First-principles data

Nb2GeSe (Imm2), (100) surface, 5.2 Å film by PBE -> ⟨d_NN⟩ 2.573 Å, slab thickness between the outermost nuclei 3.416 Å, shortest interatomic distance d_min 2.448 Å
Ge₃Si₂C (100) surface (Imm2), 7.2 Å film by PBEsol -> ⟨d_NN⟩ 2.157 Å, slab thickness between the outermost nuclei 6.073 Å, shortest interatomic distance d_min 1.828 Å
ordered NiGe₀.₅Si₀.₅ (010) surface (Pmc2₁), 16.9 Å film by PBEsol -> ⟨d_NN⟩ 2.285 Å, slab thickness between the outermost nuclei 15.49 Å, shortest interatomic distance d_min 2.213 Å
strontium sulfite (010) surface (P2₁/m), 13.1 Å film by PBEsol -> ⟨d_NN⟩ 1.739 Å, slab thickness between the outermost nuclei 12.71 Å, shortest interatomic distance d_min 1.516 Å
Co₃Fe (111) surface (Pm3̄m), 4.0 Å film by r2SCAN -> ⟨d_NN⟩ 2.406 Å, slab thickness between the outermost nuclei 2.505 Å, shortest interatomic distance d_min 2.368 Å
SnCuP₂ (110) surface (I4̄2d), 5.9 Å film by PBE -> ⟨d_NN⟩ 2.309 Å, slab thickness between the outermost nuclei 4.505 Å, shortest interatomic distance d_min 2.221 Å
AgAu₂ (010) surface (Immm), 10.2 Å film by PBEsol -> ⟨d_NN⟩ 2.845 Å, slab thickness between the outermost nuclei 8.126 Å, shortest interatomic distance d_min 2.826 Å
SnHfO₄, (010) slab, about 10 Å thick ({110} on the underlying tetragonal axes), with Se for the outermost O by PBEsol -> ⟨d_NN⟩ 2.106 Å, thickness between the outermost atoms 11.04 Å, substituent–host nearest-neighbor distance in the film 2.552 Å